Computed values

initially bare α-Al2O3(0001), after replacing 5.1 O per nm² by 2 Cl each, removal of one surface atom as AlCl3(g), 1.37 nm² cell | rev-vdW-DF2//r2SCAN+rVV10 (remark: not checked against measurements; a rebuilt layer, which a real surface needn't reach; an upper bound) | removal energy at the easiest site found, with any ligands taken from the surface: 1.20 eV